Simulation summary

[MACE-MPA-0 (machine-learned potential)] PbSi7C2Ge6 (space group Imm2, orthorhombic) (remark: without LO-TO splitting): ω_max(Γ) = 483 cm⁻¹
[SevenNet-0+D3(BJ) (machine-learned potential)] TaBaNO2 (space group P4mm, tetragonal) (remark: without LO-TO splitting): ω_max(Γ) = 623 cm⁻¹
[r2SCAN meta-GGA] GaAlN2 (space group R-3m), at 4.5 GPa (remark: without LO-TO splitting): ω_max(Γ) = 732 cm⁻¹
[PET-OMAD-S (machine-learned potential)] PbIrNb (space group F-43m, cubic) (remark: without LO-TO splitting): ω_max(Γ) = 175 cm⁻¹
[SevenNet-0 (machine-learned potential)] CoFe7 (space group Im-3m, cubic) (remark: without LO-TO splitting): ω_max(Γ) = 307 cm⁻¹
[DFT (PBEsol)] ZrTiPt2Si2 (space group P-4m2), -4.5% biaxial strain in the (001) plane, other dimensions held (remark: without LO-TO splitting): ω_max(Γ) = 387 cm⁻¹
[BEEF-vdW] B11 AgTi, +1.6% uniaxial strain parallel to [110] (remark: without LO-TO splitting): ω_max(Γ) = 293 cm⁻¹
[r2SCAN meta-GGA] Fe2YSiP (space group I4mm, tetragonal) (remark: without LO-TO splitting): ω_max(Γ) = 433 cm⁻¹